Task: estimate the LDA on r2SCAN+rVV10 geometries result for a freestanding ZrO2 membrane with (111) faces and 6 cation layers, derived from the polar oIII polymorph (Pca2_1) (polarization along c, 1 OH⁻ added on the face P points toward and 1 H⁺ on the face it points away from, 2 Gd replacing Zr with 1 O vacancy per 46 Å² cell, dopants in the first cation layer of the face P points away from) (remark: not checked against measurements; includes a lasting rearrangement of the host).
Answer: energy of solution of bixbyite Gd2O3 with formation of monoclinic ZrO2 -0.570 eV per Gd